Simulation summary

DFT (PBE) predicts that the (11-20) surface of HfZrN2 [P-6m2] (6.3 Å film) has a density of states N(E) averaged over approximately EF ± 0.2 eV of 0.561 states/eV per atom. HSE06@PBE predicts that AgCl(10-10) surface [P63mc] (7.3 Å thin film) has an ionisation energy of 7.23 eV. When AgCl (Fm-3m) is measured, the ionisation energy is 6 eV (photoemission threshold).